r²SCAN+rVV10 gives Ge2SeSnTe2 [No. 36] a layer ionisation energy of 5.17 eV, a layer electron affinity of 3.50 eV, a layer thickness between outermost nuclei of 2.13 Å, a layer spacing in the crystal of 5.67 Å and a shortest contact between layers of 3.74 Å.

r²SCAN+rVV10 predicts that HfSe2 [No. 166] has a layer ionisation energy of 5.90 eV, a layer electron affinity of 4.94 eV, a layer thickness between outermost nuclei of 3.12 Å, a layer strain when freed of 0.0 %, a layer spacing in the crystal of 6.36 Å and a shortest contact between layers of 3.90 Å.

r²SCAN+rVV10 gives BiClP [No. 12] a layer ionisation energy of 5.59 eV, a layer electron affinity of 4.74 eV, a layer thickness between outermost nuclei of 5.55 Å, a layer spacing in the crystal of 7.99 Å and a shortest contact between layers of 3.39 Å.

r²SCAN+rVV10 gives SbPO4 [P21/m] a layer ionisation energy of 6.98 eV, a layer electron affinity of 1.95 eV, a layer thickness between outermost nuclei of 3.13 Å, a layer spacing in the crystal of 5.05 Å and a shortest contact between layers of 2.88 Å.

r²SCAN+rVV10 gives InSnSe3 [P-31m] a layer ionisation energy of 5.96 eV, a layer electron affinity of 4.71 eV, a layer thickness between outermost nuclei of 3.61 Å, a layer strain when freed of 0.0 %, a layer spacing in the crystal of 6.96 Å and a shortest contact between layers of 3.79 Å.

r²SCAN+rVV10 predicts that PtSe4Te [No. 12] has a layer ionisation energy of 5.23 eV, a layer electron affinity of 4.55 eV, a layer thickness between outermost nuclei of 3.18 Å, a layer spacing in the crystal of 5.96 Å and a shortest contact between layers of 3.45 Å.

r²SCAN+U+rVV10 predicts that ClCrI2 [No. 12] has a layer ionisation energy of 6.35 eV, a layer electron affinity of 4.81 eV, a layer net moment of 3 μB per formula unit, a layer thickness between outermost nuclei of 3.16 Å, a layer strain when freed of 0.0 % and a layer spacing in the crystal of 6.59 Å.

r²SCAN+rVV10 predicts that F2O2Te [No. 123] (remark: The exfoliation energy lies outside the usual range, so it may be wrong) has a layer ionisation energy of 8.75 eV, a layer electron affinity of 7.48 eV, a layer thickness between outermost nuclei of 3.68 Å, a layer strain when freed of 0.0 %, a layer spacing in the crystal of 6.43 Å and a shortest contact between layers of 2.75 Å.